DFT results

r²SCAN run on gallium(III) arsenide, Te_As-v_As associate, charge +2, atom: As with 4 Ga at 2.40 to 2.49 Å, 4.0 Å from the defect finished: net Bader charge on As in the ground state = -0.65 e, change in As Bader charge relative to the perfect crystal = 0.02 e